Calculated properties

At the RPBE//rev-vdW-DF2 level, F(ads) as an atomic adsorbate on Si-terminated NbSi₂(101̄2) (remark: the same calculation in rev-vdW-DF2 missed its lab check) shows a chemisorption or physisorption energy (negative if bound) of -4.64 eV and a formation energy (reference species: HF(g), H₂(g)) of -0.95 eV.
According to r2SCAN with semicore states, a Zn atom (bonded to 5 O at 1.92 to 2.34 Å) in amorphous InGaZnO4 (defect-free, quenched sample 1) (remark: such values missed their lab check; a learned potential made the glass) has a ⁶⁷Zn NQCC (C_Q) of 18.9 MHz.
According to r2SCAN meta-GGA, Lu₆Ni₂Ga intermetallic (#71) (cell setting with a < b < c) has a unit-cell parameter a of 9.065 Å, a b lattice parameter of 9.248 Å and a lattice parameter c of 9.608 Å.
At the PBEsol + Boltzmann transport level, Mo(100) (A2, bcc) with a thin melt-quenched TaN cap (film areal density 44×10¹⁴ cm⁻², averaged over 2 structural models, A = 159 Å²) (remark: the same calculation in r2SCAN missed its lab check; a learned potential made the layer; the bare face reconstructs in this cell) shows a diffuse scattering fraction 1 - p (0 for specular scattering) of 0.702 and an excess resistivity × film thickness per surface, thick-film limit of 8.60 μΩ cm nm.
At the CCSD(T)//ωB97X-D3(BJ) level, the NCl + H⁻ channel of DEA to gaseous NHCl (remark: not checked against measurements) shows a thermochemical threshold at 0 K of 2.57 eV.
At the ωB97M-V//ωB97X-D3(BJ) level, the gas-phase F-loss channel [GaF(OH)₂]⁺ → [Ga(OH)₂]⁺ + F (remark: not checked against measurements) shows a ΔE_diss(0 K) of 1.74 eV.
According to rev-vdW-DF2, Ru(cyclo[CH2CHCHCHCHCH])(cymene) adsorbed on Ru(0001) (cymene: p-cymene) has a shortest Ru(adsorbate)–Ru(surface) bond length of 2.37 Å, a closest C(ads)–Ru(surf) contact of 2.13 Å, a maximum C-C bond length within the adsorbate of 1.54 Å, a maximum Ru-C bond length within the adsorbate of 2.45 Å, a maximum Ru-H bond length within the adsorbate of 1.92 Å and a maximum C-H bond length within the adsorbate of 1.20 Å.
According to rev-vdW-DF2, Ta(CH₃)₂NCl₂ adsorbed on the N-terminated (101̄1) surface of ε-TaN (remark: some starts fell apart, so it may be short-lived) has a closest Ta(ads)–N(surf) contact of 2.11 Å, a shortest Ta(adsorbate)–Ta(surface) bond length of 2.95 Å, a closest Cl(ads)–Ta(surf) contact of 2.45 Å, a closest N(ads)–Ta(surf) contact of 2.02 Å, an internal Ta-C bond length of the adsorbate of 2.21 Å and a maximum Ta-Cl bond length within the adsorbate of 2.68 Å.
According to HISS, interstitial Ta in monoclinic HfO2 (P21/c) (net spin 0 μB at charge +1 and 1 μB at charge 0) has a generalised configuration coordinate offset ΔQ between the +1 and 0 charge states of 5.98 amu^½ Å and a ΔR_max between charge states +1 and 0 of 0.47 Å.
According to HISS, Be at a substitutional site in cubic diamond (C) (spin state with total moment 2 μB for defect charge 0 and 1 μB for defect charge -1) (remark: the spin is unsure; such values missed their lab check) has a Franck–Condon energy E_FC in final charge state 0, from the ground-state geometry of initial charge state -1 of 0.32 eV, a S_HR in charge state 0, from the geometry of charge state -1 of 3.5, an effective vibrational energy ħΩ of the charge 0 state along the 0/-1 configuration coordinate of 92 meV, a Franck–Condon energy E_FC in final charge state -1, from the ground-state geometry of initial charge state 0 of 0.40 eV, a S_HR in charge state -1, from the geometry of charge state 0 of 3.4 and an effective vibrational energy ħΩ of the charge -1 state along the 0/-1 configuration coordinate of 119 meV.
At the CCSD(T)//ωB97X-D3(BJ) level, the reaction SnFBr₃(g) + e⁻ → SnBr₃⁺(g) + F⁻(g) + e⁻ (remark: not checked against measurements) shows a thermochemical threshold at 0 K of 9.50 eV.
At the DFT (PBEsol) level, ZB Al₀.₇₅Sc₀.₂₅N containing 8.33% zinc and 8.33% silicon (cation basis) (fully relaxed, single Al₂₈Sc₁₂Si₄Zn₄N₄₈ SQS) (remark: not checked against measurements) shows an a lattice parameter of 4.491 Å.
According to r2SCAN+rVV10, the reaction O-H* + MoO2Cl2 → O-MoO2Cl* + HCl at a full inhibitor layer of benzotriazole (bound by benzotriazole + OH* → C6H4N3* + H2O; 3.6 per nm²), less one molecule per cell, on amorphous Al2O3 with 7.2 OH per nm² (1.11 nm² cell) (remark: not checked against measurements; one patch of a glass that a learned potential made; the slab has a lower form) has a transition-state level, with the zero of energy at the separated reactants of -0.39 eV, a reaction barrier from the adsorbed state of 0.93 eV, a reaction energy from the separated reactants to the adsorbed products of -0.59 eV and a reaction energy from the separated reactants to the separated products of -0.32 eV.
At the LAK + Landauer transport level, the Σ11 (113)[1-10] symmetric tilt grain boundary in bcc W (remark: the same calculation in r2SCAN missed its lab check; may not be converged) shows an ASR (area-specific resistance) of 1.48 fΩ m², an electron reflection coefficient R (mean) of 52.7 % and a Landauer G/A of 0.3563 ×10¹⁵ S/m².
At the r2SCAN+rVV10 level, the reaction NH3(g) → NH2* + H* (dissociative adsorption) at two neighbouring top atoms (bare C and bare C) on otherwise H-covered 4H-SiC(0001̄) (0.98 nm² surface cell) (remark: not checked against measurements) shows an E_ads of the unreacted molecule (negative = bound) of -0.98 eV and a ΔE_rxn from the separated reactants to the product of -2.89 eV.
According to HSE06 on r2SCAN geometries, a Ga atom (neighbours O at 1.84, 1.87, 1.91, 1.97 and 2.08 Å; nearest metal Ga at 2.89 Å; 4.48 Å from the defect) at an O vacancy (charge +1; the missing O was bonded to 1 Ga and 2 Zn; nearest metals Ga at 1.9 Å, Zn at 2.3 Å, Zn at 2.5 Å, Ga at 3.3 Å and Ga at 3.5 Å) in amorphous gallium zinc oxide with an atomic Ga:Zn ratio of 5:1 (remark: not checked against measurements; a learned potential made the glass; this method's Ga and In couplings were 30 to 70% too small in two measured radicals; the isotropic part lacks core polarization; this form is never the stable one in HSE06) has an A_iso(⁶⁹Ga) of 35.8 MHz, a principal value of A(⁶⁹Ga) with the smallest magnitude of 33.8 MHz, a principal ⁶⁹Ga hyperfine coupling constant of intermediate magnitude of 34.6 MHz and a ⁶⁹Ga hyperfine coupling A_zz (largest-magnitude principal value) of 39.1 MHz.
According to PBEsol + Boltzmann transport, MgPd₅P (magnesium palladium phosphide) (#123) (remark: the same calculation in r2SCAN missed its lab check) has an a-axis phonon-limited resistivity at 373 K of 17.5 μΩ cm, a ρ_c(373 K), phonon-limited of 11.7 μΩ cm and a directionally averaged electron-phonon resistivity at 373 K of 15.0 μΩ cm.
According to PBEsol on HSE06 geometries, an N dangling bond (backed by two Si) (charge +1; 3.5 Å into the amorphous Si3N4 from the interface at the metal face (0001) of Al0.25Ga0.75N; nearest its centre are N at 0.0 Å, N at 1.6 Å and Si at 1.7 Å) in a stack of Al₀.₂₅Ga₀.₇₅N capped with Si₃N₄ on its polar surfaces (remark: atoms' shifts narrowly missed their lab check; one small model of the interface) has an initial-state contribution to the defect-induced Si 2p binding-energy shift ΔE_B of an individual atom 3.1 Å from the defect center (algebraically lower of 2 distinct shifts at that distance) of 0.39 eV, an initial-state ΔBE(Si 2p) due to the defect (single atom, higher ΔBE of 2 site types 3.1 Å from defect center) of 0.57 eV and an initial-state shift in the 2p binding energy of one silicon atom caused by the defect centered 3.4 Å away of 0.22 eV.
At the transition-state theory on rev-vdW-DF2//r2SCAN+rVV10 (no better than guessing on published processes) level, the initial uptake of bis(ethylbenzene)molybdenum after the inhibitor bis(dimethylamino)dimethylsilane (100 Pa; a full layer wherever it stays) on clean W(110) vs. a-Si₃N₄ bearing 4.3 NH₂/nm² and 4.3 NH/nm² (p_precursor = 10 Pa) (remark: this method missed its lab check on sticking probabilities; first steps on ideal surfaces, not a film's selectivity; one patch of a glass that a learned potential made; the slab has a lower form; this approach missed its lab check on selectivity; uptake on Si3N4 is rough; uptake on W(110) is rough) shows a decadic logarithm of the uptake rate ratio r(W(110))/r(Si₃N₄) at 150 °C of 7.5, a decadic logarithm of the uptake rate ratio r(W(110))/r(Si₃N₄) at 250 °C of 6.1 and a decadic logarithm of the uptake rate ratio r(W(110))/r(Si₃N₄) at 350 °C of 5.1.
At the DFT (PBEsol) level, Ta on 1L 1T-PtSe₂ (one adsorbed atom) (surface reaction allowed) (remark: the same calculation in r2SCAN+rVV10 missed its lab check; an atom lies within the surface; it reacts with the surface, and a lower structure may well be missing) shows an atomic binding energy to the surface, referenced to the atom in vacuum (positive if bound) of 7.88 eV.
At the HSE06 on r2SCAN+rVV10 geometries level, polar orthorhombic (Pca21) Hf₀.₅Zr₀.₅O₂ with Ce on 6.25% of the cation sites (-3% biaxially strained (001) film, disorder represented by a single Hf₁₅Zr₁₅Ce₂O₆₄ SQS, concerted polarization flip along the tetragonal pathway) shows a calculated E_gap (at the transition state) of 4.29 eV.
At the HSE06 hybrid DFT level, Os substituting for Zr in monoclinic ZrO₂ (spin state with total moment 0 μB for defect charge -2 and 1 μB for defect charge -3, metastable form of the defect at charge -2) (remark: a lower electronic state was found; one charge is never the lowest (negative U); the host also self-traps holes; such energies were too low in their lab check) shows a classical (Franck-Condon) emission energy for radiative hole capture at charge -3 of 2.75 eV and a vertical photoionization energy for hole emission from charge state -2 of 4.58 eV.
At the DFT (PBEsol) level, polar orthorhombic (Pca21) ZrO2 with Ge on 3.12% of the cation sites and Ti on 3.12% of the cation sites (stress-free, one quasi-random Zr30GeTiO64 cell) (remark: not checked against measurements) shows an average high-frequency dielectric constant ε_∞ of 5.55.
According to rev-vdW-DF2, the band of the bend of OH bonded to Si (the highest in wavenumber of 4 such; one mode per cell) at the reacting site before the step O-H* + SiMe2(NMe2)2 → O-SiMe(NMe2)2* + CH4 on amorphous SiO2 with 4.1 OH per nm² (1.5 nm² cell) (remark: such values missed their lab check in r2SCAN+rVV10; one small patch, and a learned potential made the glass) has a harmonic wavenumber of 1143 cm⁻¹.
According to HSE06 hybrid DFT, C migration by the interstitial mechanism in wurtzite ZnO (P63mc) (path: the lowest for long-range travel within one plane, charge +2) (remark: a rival form or path lies close; not checked against measurements) has a pressure derivative of the migration barrier, dE_m/dP of -2.6 Å³, a biaxial strain sensitivity of the activation energy for migration, (001) plane, tension positive of 69 meV/%, a lower limit over orientations of the slope of hopping barrier versus tensile strain, uniaxial loading along [100] of -15 meV/% and an upper limit over orientations of the slope of hopping barrier versus tensile strain, uniaxial loading along [100] of 76 meV/%.
At the r2SCAN meta-GGA level, an O atom (of a hydroxyl; neighbours Ga at 1.88 Å (which has 5 O), In at 2.21 Å (6 O); H at 0.971 Å; 0.97 Å from the defect) at interstitial H (charge +1; as a hydroxyl; nearest metals Ga at 2.4 Å, In at 2.4 Å, Zn at 2.5 Å, Ga at 2.6 Å and Ga at 2.9 Å) in a-InGaZnO (In:Ga:Zn = 2:3:1) (remark: such values missed their lab check; a learned potential made the glass; the sign means little, as η is near 1) shows a ¹⁷O quadrupole coupling constant (C_Q) of 6.93 MHz and a quadrupole asymmetry parameter η of 0.86.
At the CCSD(T)//PBE0-D3(BJ) level, the gas-phase reaction MoO(NMe2)4 → MoO(NMe2)3 + NMe2 (remark: not checked against measurements) shows a bond dissociation enthalpy (BDE) at 298 K of 161.1 kJ mol⁻¹.
According to RPBE-D3//r2SCAN+rVV10, N₂H₄ on Si(100)-(2×1) with each dimer atom capped by a single Cl (molecularly adsorbed at 0.85 per nm²) (remark: not checked against measurements) has an E_slab+ads − E_slab − E_ads,free of -0.16 eV.
According to TASK, In-site Al near the a-HfO₂/a-In₂O₃ interface (at a depth of 3.0 Å in amorphous In₂O₃ from interface 1) (remark: one site in one model; the glass itself may hold the carrier; the same calculation in HSE06 missed its lab check) has a (+2/0) charge transition level above the VBM of amorphous In₂O₃ of 0.77 eV.
According to scalar-relativistic r2SCAN, a two-atom system of uncharged K and Os in free space (lowest-energy electronic state found) has a highest occupied molecular orbital energy at a separation of 2.2 Å of -3.94 eV and a highest occupied molecular orbital energy at a separation of 2.4 Å of -3.59 eV.
According to DD-r2SCAN, an oxygen divacancy in HfSiO₄ (#141) (most stable configuration of each charge state) (remark: not checked against measurements) has a ΔV_rel (q = +4, E_F = E_V) of 5.1 Å³, a V_rel (q = +4, E_F = CBM) of 20.6 Å³, a gradient of formation energy against tensile biaxial strain, (001) plane, charge +4, p-type limit (E_F at VBM) of -120 meV/% and a first derivative of the defect formation energy with respect to tensile strain, [100] uniaxial stress, q = +4, Fermi level pinned at the top of the valence band of -57 meV/%.
According to transition-state theory on rev-vdW-DF2//r2SCAN+rVV10, the reaction Ru(dmbd)(CO)3 → Ru(CO)3* + dmbd* (Ru(dmbd)(CO)3 = tricarbonyl(2,3-dimethylbutadiene)ruthenium) at a full inhibitor layer of ethanol (bound by EtOH → C2H5O* + ½ H2; 6.7 per nm²), less one molecule per cell, on TiN (100), bare (1.78 nm² surface unit cell, gas-phase pressure of 10 Pa) (remark: not checked against measurements; a by-product's leaving isn't counted; a structure isn't fully relaxed; from a constrained structure, not a true saddle; its electronic state is in doubt; the product can fall back, so it assumes a further step that takes 1 s; with estimated vibrations) has a log10 of the site-normalised net rate (s⁻¹) at 150 °C, parallel reactions not considered of -34.4, a log10 of the site-normalised net rate (s⁻¹) at 250 °C, parallel reactions not considered of -30.6 and a log10 of the site-normalised net rate (s⁻¹) at 350 °C, parallel reactions not considered of -27.9.